Computed values

CsAcS2 [R3m]; DFT-PBEsol; formation energy from the elements: -1.89 eV per atom
Ag2ZnF5 [Cc], Hg-on-Zn substitution, 1 out of 4; GAM (remark: doubtful: the average over energy may be far from the value at the Fermi level itself, and can even change the other way); N(E) within ~0.4 eV of EF: 0.457 states/eV per atom
ScCuSSe [C2/m], (110) facet, 10.7 Å thick; DFT (LDA); ionization potential (IP): 5.55 eV
ordered Bi2S2.5Se0.5 [C2/m], (010) facet, 6.1 Å thick; HSE12s; electron affinity χ: 4.51 eV
YTiIr2Al [I-4m2], neutral vacant Ir site, 25-atom host supercell; optB88-vdW; N(E) within ~0.4 eV of EF: 0.791 states/eV per atom
NiAl2 [Immm], (100) facet, 6.2 Å thick; DFT-PBEsol; N(E) within ~0.2 eV of EF: 0.392 states/eV per atom
MgPb3S2Se2 [R-3m], (10-10) facet, 5.9 Å thick; r²SCAN+rVV10; ionization potential (IP): 5.00 eV
RaCuB2O5 [C2], Cr-on-Cu substitution, 1 out of 6; DFT-PBEsol (remark: doubtful: the cell isn't fully relaxed); total spin moment per cell: 7.454 μB; largest local magnetic moment (spin contribution): 2.520 μB
Li2Mg2BiAs [P-4m2]; PET-OMAD-S (machine-learned potential); Voigt–Reuss–Hill shear modulus: 27.11 GPa; Young's modulus (Voigt–Reuss–Hill average): 65.64 GPa; C11: 75.10 GPa; C12: 15.93 GPa; C13: 21.91 GPa; C33: 70.68 GPa
MnNi2Al3 [P4/mmm], (110) facet, 5.9 Å thick; optPBE-vdW; net magnetic moment μ: 0.42 μ_B/atom
D03 Ta3W, (110) facet, 9.2 Å thick; hybrid DFT (HSE06); calculated band gap: 0.00 eV
HfZr4CN4 [Imm2]; DFT (r2SCAN); cell length a: 3.253 Å; cell length b: 4.596 Å; cell parameter along the c axis: 16.28 Å; ρ_calc: 8.340 g/cm^3; avg. NN distance rNN: 2.279 Å; separation of the closest pair of atoms: 2.254 Å
Pt4S3Se3Te2 [P1], As substituting for Te (site 1 of 2), 1 in 4; r²SCAN+D3(BJ)+SOC; N(E) within ~0.4 eV of EF: 0.256 states/eV per atom
Hg2ZnSTe2 [I-4m2]; PET-OMAD-S+D3(BJ) (machine-learned potential); lowest optical phonon frequency at Γ (imaginary shown as negative): 23.59 cm-1
ordered Ga0.8Al0.2P0.6As0.4 [R3m], Cd-on-Ga substitution (site 1 of 4), 1 out of 16; vdW-DF-cx (remark: doubtful: it includes the strain energy of another functional's geometry); substitution energy: 1.32 eV
Sc5Ge3 [P6_3/mcm], W-on-Sc substitution (8-fold site), 1 out of 20; WC; N(E) within ~0.4 eV of EF: 0.696 states/eV per atom